First-principles data

Q: What does DSH give for a neutral copper-on-arsenic antisite defect (Cu$_{\mathrm{As}}$) in As1 Cu1 O4 (C2/c) (cell size N$_{atoms}$ = 36) (remark: doubtful: the cells may be in different spin or electronic states, so their differences needn't come from the stated change)?
A: The computed widest band gap in the vicinity of the Fermi level is 1.882 eV and the computed occupied-unoccupied gap is 1.882 eV.

Task: estimate the DFT-PBEsol result for LaRhSiN (P4/nmm).
Answer: density of states N(E) averaged over approximately E$_F$ ± 0.4 eV 0.363 states/eV per atom

Q: What does DFT-r2SCAN give for a sheet of CoTeI (Pmmn) (3 layers)?
A: The WF is 5.24 eV.

Task: estimate the DFT-r2SCAN result for the (001) surface of Co5 Ga6 (Immm) (12.0 Å thick film).
Answer: WF 4.75 eV

Task: estimate the LDA (VWN) result for substitutional barium on the lanthanum site (Ba$_{\mathrm{La}}$) in Ir3 La1 Pt2 (P6/mmm) (1/6 substitution).
Answer: density of states N(E) averaged over approximately E$_F$ ± 0.4 eV 0.895 states/eV per atom

Task: estimate the DFT-HSE06 result for a neutral tungsten-on-niobium antisite defect (W$_{\mathrm{Nb}}$) in Nb1 W2 (P$\bar{3}$m1) (36-atom supercell, Nb-rich conditions) (remark: doubtful: it includes the strain energy of another functional's geometry).
Answer: energy of formation 0.16 eV

Q: What does DFT (LDA) give for the (10$\bar{1}$0) surface of Ag2 La1 Zn1 (R$\bar{3}$m) (7.9 Å thick film) (remark: doubtful: it includes the strain energy of another functional's geometry)?
A: The γ$_{surf}$ is 1.05 J/m^2.

Q: What does rVV10 give for In6TeS2Se3 (P3m1)?
A: The computed occupied-unoccupied gap is 0.030 eV.